The reaction [C4H9S]* + Y(MeCp)3 → MeCp* + [C4H9S]Y(MeCp)2 (Y(MeCp)3 = tris(methylcyclopentadienyl)yttrium) at a full inhibitor layer of butanethiol (bound by BuSH + OH* → C4H9S* + H2O; 3.3 per nm²) on amorphous HfO2 surface with an OH density of 6.7 nm⁻² (lateral cell area: 1.19 nm²) was studied in ωB97M-V//r²SCAN+rVV10 (remark: not checked against measurements; from a constrained structure, not a true saddle; one patch of a glass that a learned potential made), where its transition-state level, with the zero of energy at the separated reactants equals 0.10 eV.